optB86b-vdW predicts that CdHgSe₂ in I-42d has a calculated energy gap between occupied and unoccupied states of 0.000 eV.